Calculated properties

Crystal; Case; Theory; Remark; Result
amorphous Ga-Zn oxide (Ga:Zn = 1:1); "O atom (bonded to 2 Ga and 2 Zn; 3.72 Å from the defect) at interstitial H (charge +1; as a hydroxyl; nearest metals Ga at 2.4 Å, Zn at 2.4 Å, Ga at 3.0 Å, Zn at 3.1 Å and Zn at 3.5 Å)"; HSE06 on r²SCAN geometries; "such values missed their lab check; a learned potential made the glass; the sign means little, as η is near 1"; ¹⁷O quadrupolar coupling constant C_Q -3.41 MHz
amorphous In-Ga-O with In:Ga = 1:1; "O atom (bonded to 2 In and 1 Ga; to 3 In and 1 Ga without the defect; 2.94 Å from the defect) at interstitial H (charge -1; as a hydroxyl; nearest metals Ga at 2.3 Å, Ga at 2.6 Å, In at 2.6 Å, Ga at 2.7 Å and In at 2.7 Å)"; LAK on r²SCAN geometries; "such values missed their lab check; a learned potential made the glass; metals trap two of the electrons, and in HSE06 such forms are almost never as stable as charge +1; includes a lasting rearrangement of the glass"; ¹⁷O quadrupolar coupling constant C_Q 3.62 MHz
InGaZnO4 (amorphous, quench rate = 3 K/ps); "O atom (bonded to 2 In and 2 Ga; 3.71 Å from the defect) at an O vacancy holding one H (charge -1; as H on metal; the missing O was bonded to 3 Ga; nearest metals Ga at 1.7 Å, Ga at 2.0 Å, Ga at 2.2 Å, Ga at 3.0 Å and Zn at 3.3 Å)"; LAK on r²SCAN geometries; "such values missed their lab check; a learned potential made the glass; metals trap two of the electrons, and in HSE06 such forms are almost never as stable as charge +1"; ¹⁷O quadrupolar coupling constant C_Q 2.83 MHz
In-Ga-Zn oxide (amorphous, 1:3:2 metal atomic ratio); "O atom (bonded to 1 In, 1 Ga and 2 Zn; 2.85 Å from the defect) at an O vacancy holding one H (charge +1; as H on metal; the missing O was bonded to 2 In and 1 Ga; nearest metals In at 1.9 Å, In at 2.1 Å, Ga at 2.8 Å, Zn at 3.3 Å and Ga at 3.4 Å)"; LAK on r²SCAN geometries; "such values missed their lab check; a learned potential made the glass"; ¹⁷O quadrupolar coupling constant C_Q -1.96 MHz
amorphous In-Zn-O with In:Zn = 1:3; "O atom (bonded to 4 Zn; 3.29 Å from the defect) at an O vacancy holding one H (charge +1; as H on metal; the missing O was bonded to 4 Zn; nearest metals Zn at 1.9 Å, Zn at 2.0 Å, Zn at 2.0 Å, Zn at 3.0 Å and Zn at 3.5 Å)"; HSE06 on r²SCAN geometries; "such values missed their lab check; a learned potential made the glass"; ¹⁷O quadrupolar coupling constant C_Q 1.45 MHz
Ga2O3 with an amorphous structure; "O atom (bonded to 3 Ga; 3.84 Å from the defect) at interstitial H (charge +1; as a hydroxyl; nearest metals Ga at 2.4 Å, Ga at 2.4 Å, Ga at 2.6 Å, Ga at 2.7 Å and Ga at 3.4 Å)"; HSE06 on r²SCAN geometries; "such values missed their lab check; a learned potential made the glass"; ¹⁷O quadrupolar coupling constant C_Q 6.20 MHz
amorphous Ga-Zn-O with Ga:Zn = 2:1; "O atom (bonded to 3 Ga; 3.39 Å from the defect) at an O vacancy holding one H (charge +1; as H on metal; the missing O was bonded to 3 Ga; nearest metals Ga at 1.8 Å, Ga at 1.9 Å, Ga at 2.9 Å, Ga at 3.5 Å and Zn at 3.5 Å)"; r²SCAN; "such values missed their lab check; a learned potential made the glass"; "¹⁷O quadrupolar coupling constant C_Q 3.05 MHz; EFG tensor asymmetry 0.19"
In-Ga-Zn oxide (amorphous, 1:2:1 metal atomic ratio); "O atom (bonded to 2 Ga; to 2 Ga and 1 Zn without the defect; 2.73 Å from the defect) at an O vacancy (charge +2; the missing O was bonded to 1 In, 1 Ga and 1 Zn; nearest metals In at 2.1 Å, Zn at 2.3 Å, Ga at 2.6 Å, Ga at 3.7 Å and Ga at 3.9 Å)"; r²SCAN; "such values missed their lab check; a learned potential made the glass"; "¹⁷O quadrupolar coupling constant C_Q -6.75 MHz; EFG tensor asymmetry 0.20"
amorphous In-Ga-O with In:Ga = 1:2; "O atom (bonded to 4 Ga; 3.88 Å from the defect) at interstitial H (charge -1; as H on metal; nearest metals Ga at 1.7 Å, Ga at 1.9 Å, In at 3.3 Å, Ga at 3.4 Å and Ga at 3.4 Å)"; r²SCAN; "such values missed their lab check; a learned potential made the glass; usually not the lowest form at this charge"; "¹⁷O quadrupolar coupling constant C_Q 2.87 MHz; EFG tensor asymmetry 0.74"
amorphous In-Ga-O with In:Ga = 1:5; "O atom (bonded to 1 In and 2 Ga; 2.37 Å from the defect) at interstitial H (charge +1; as a hydroxyl; nearest metals Ga at 2.5 Å, In at 2.6 Å, Ga at 2.6 Å, Ga at 2.7 Å and In at 2.8 Å)"; LAK on r²SCAN geometries; "such values missed their lab check; a learned potential made the glass"; ¹⁷O quadrupolar coupling constant C_Q 4.54 MHz
amorphous In-Ga-Zn oxide (In:Ga:Zn = 2:1:1); "O atom (bonded to 3 In; 2.81 Å from the defect) at an O vacancy holding one H (charge +1; as H on metal; the missing O was bonded to 1 In, 2 Ga and 1 Zn; nearest metals Ga at 1.8 Å, Zn at 1.8 Å, In at 2.2 Å, Ga at 2.9 Å and In at 3.7 Å)"; HSE06 on r²SCAN geometries; "such values missed their lab check; a learned potential made the glass; the sign means little, as η is near 1"; ¹⁷O quadrupolar coupling constant C_Q -2.70 MHz
amorphous In-Ga-O with In:Ga = 3:1; "O atom (bonded to 2 In and 1 Ga; to 1 In and 2 Ga without the defect; 2.52 Å from the defect) at interstitial H (charge -1; as H on metal; nearest metals Ga at 1.6 Å, In at 2.3 Å, In at 3.0 Å, Ga at 3.4 Å and In at 3.5 Å)"; r²SCAN; "such values missed their lab check; a learned potential made the glass; usually not the lowest form at this charge; includes a lasting rearrangement of the glass"; "¹⁷O quadrupolar coupling constant C_Q 4.93 MHz; EFG tensor asymmetry 0.89"
In-Ga-Zn oxide (amorphous, 1:4:1 metal atomic ratio); "O atom (bonded to 2 Ga and 1 Zn; to 3 Ga without the defect; 4.00 Å from the defect) at an O vacancy (charge 0; the missing O was bonded to 1 In, 1 Ga and 1 Zn; nearest metals In at 2.3 Å, Zn at 2.3 Å, Ga at 2.6 Å, Ga at 2.6 Å and Zn at 3.2 Å)"; LAK on r²SCAN geometries; "such values missed their lab check; a learned potential made the glass; it may ionize in a larger cell; includes a lasting rearrangement of the glass"; ¹⁷O quadrupolar coupling constant C_Q 5.00 MHz
amorphous Ga-Zn-O with Ga:Zn = 1:5; "O atom (bonded to 1 Ga and 2 Zn; 2.43 Å from the defect) at an O vacancy (charge +2; the missing O was bonded to 4 Zn; nearest metals Zn at 2.0 Å, Zn at 2.2 Å, Zn at 2.6 Å, Zn at 2.9 Å and Zn at 3.3 Å)"; LAK on r²SCAN geometries; "such values missed their lab check; a learned potential made the glass"; ¹⁷O quadrupolar coupling constant C_Q 4.09 MHz
amorphous In-Zn oxide (In:Zn = 5:1); "O atom (bonded to 4 In; 3.15 Å from the defect) at an O vacancy (charge +2; the missing O was bonded to 3 In; nearest metals In at 2.1 Å, In at 2.1 Å, In at 2.7 Å, Zn at 3.0 Å and In at 3.8 Å)"; HSE06 on r²SCAN geometries; "such values missed their lab check; a learned potential made the glass"; ¹⁷O quadrupolar coupling constant C_Q 3.61 MHz
amorphous In-Ga-O with In:Ga = 2:1; "O atom (neighbours In at 2.08 Å (which has 5 O), In at 2.11 Å (5 O), In at 2.18 Å (6 O); 2.24 Å from the defect) at an O vacancy (charge +2; the missing O was bonded to 3 In; nearest metals In at 2.2 Å, In at 2.3 Å, In at 2.5 Å, In at 3.4 Å and In at 3.4 Å)"; HSE06 on r²SCAN geometries; "such values missed their lab check; a learned potential made the glass"; "¹⁷O quadrupolar coupling constant C_Q 5.76 MHz; EFG tensor asymmetry 0.30"